First-principles data

amorphous phase of TiSi2O6, one NH3 molecule | r2SCAN on r2SCAN+rVV10 geometries (remark: not checked against measurements; a learned potential made the glass; in some cells one of the path's saddles is unconfirmed, so the barrier may be too low, or a lower path may be missing, or counted from a lower form of the glass) | median E_a for permeation (highest transition state on the easiest route through the glass vs. the free gas, n = 5 cells) 0.56 eV | overall diffusion barrier along the optimal minimum-energy path (MEP) through the glass, referenced to the lowest-energy site (5-cell median) 1.39 eV